Computed values

Crystal	Case	Functional	Remark	Binding energy offset of the aluminum 2p3/2 photoemission peak from the substrate's own peak [eV]
hydroxylated α-Al2O3(1-102), with 4.1 terminal OH and 4.1 bridging OH per nm²	surface Al atom (bonded to 5 O; 1.8 Å below the surface's top heavy atom; one of 5 alike)	PBEsol ΔSCF on r²SCAN+rVV10 geometries	-	0.48
pristine RuAl(110)	surface Al atom (bonded to 6 Ru and Al, and to O of the adsorbate; 0.1 Å above the adsorbate-free surface's top heavy atom; one of 2 alike) beside reacted O2 (split into 2 × O (on Al and Ru)), at a coverage of 1.00/nm²	RPBE ΔSCF on r²SCAN+rVV10 geometries	its lab check passed, but had no case like this; other products may be lower	0.48